We ran hybrid DFT (HSE06) on the scandium–aluminum complex (ScHf–AlHf) in ferroelectric orthorhombic HfO2 (charge -1, spin 1/2, about C1 symmetry, nucleus: Sc with 7 O at 2.04 to 2.57 Å, part of the defect, 2.57 Å from the atom with the most spin) (remark: transition-metal guests' couplings missed their lab check; this charge is never the stable one; the electron may be partly the host's own) and found that its smallest-magnitude principal value of the ⁴⁵Sc hyperfine tensor is -2.23 MHz, its ⁴⁵Sc A-tensor principal component of intermediate magnitude is -5.96 MHz, its largest-magnitude principal ⁴⁵Sc HFCC is -6.08 MHz and its core-polarization contribution to the ⁴⁵Sc isotropic hyperfine coupling constant is 0.31 MHz.